{"compound": "Ni2TiSi6", "space_group": "P-3m1, no. 164", "method": "vdW-DF-cx", "electronic density of states near the Fermi level (within about 0.4 eV) [states/eV per atom]": 0.383}
{"compound": "TaTi2ZrN4", "space_group": "P2/m, no. 10", "system": "Pb(Zr), 1/4 substitution", "method": "LDA", "electronic density of states near the Fermi level (within about 0.4 eV) [states/eV per atom]": 0.410}